| formula | method | remark | result |
|---|---|---|---|
| amorphous Ge23As15Te62 | DFT-r2SCAN | a learned potential made the glass | static dielectric constant 22.3 |
| a-Hf0.48Zr0.35Si0.17OxNy (N/(N+O) = 0.47) | r²SCAN with HSE06's shift | a learned potential made the glass | calculated Tauc gap 3.27 eV; refractive index at 633 nm 2.420 |